Computed values

compound; space group; case; method; remark; electron band mass [m0]
BaSrHfZrO6; C2/c; -; DFT-PBE; -; 0.59
trigonal Ba2SrTi3O9; P-3m1; -; DFT-r2SCAN; -; 0.63
HfSiO4; I41/amd; -; DFT-r2SCAN; doubtful; 3.28
rhombohedral Cs2LiGaCl6; R-3m; -; DFT-PBE; -; 0.80
TiZrO4; P4/nbm; -; vdW-DF-cx; -; 3.09
rhombohedral BiSbSTe2; R3m; -; LDA (VWN); -; 0.22
rhombohedral Ga7AsP3Sb3; R3; -; DFT-PBEsol; -; 0.03
rhombohedral Cd2Zn3S3Se2; R3m; -; DFT (LDA); -; 0.11
monoclinic WMoSe3Te; C2/m; -; r2SCAN+D3(BJ); -; 0.56
SrPbHfTiO6; Pmmm; -; DFT-PBEsol; -; 0.70
Ga2TeSe; P63mc; sheet, 4 layers; revTPSS; -; 0.15
orthorhombic germanium monosulfide; Pnma; 2D form, 2 monolayers; rVV10; doubtful; 1.42
rhombohedral Ge4SeS3; R3m; -; rVV10; -; 0.34
cubic spinel zinc indate; -; -; DFT-PBEsol; -; 0.18
WTeO6; P21; -; DFT-PBE; -; 0.67
InGa2Al3Sb6; C2; -; PBE+D3; -; 0.03
monoclinic Sn2SSe3; Cm; 2D form, 2 monolayers; PBE+D3(BJ); doubtful; 0.35
rhombohedral cesium hexafluorobismuthate (CsBiF6); R-3; -; DFT (LDA); -; 0.92
monoclinic Mg3Zn2CdTe6; Cm; -; DFT-PBEsol; -; 0.11
half-Heusler HfNiSi; -; -; DFT-PBE; -; 0.65
trigonal Pb3S2Se; P-3m1; -; DFT-PBE; doubtful; 0.15
Ge5STe4; Cm; -; revPBE; -; 0.23
GaAlIn3Sb5; Cm; -; DFT-r2SCAN; -; 0.03
pyrochlore lanthanum hafnate; Fd-3m; -; DFT-PBEsol; doubtful; 2.07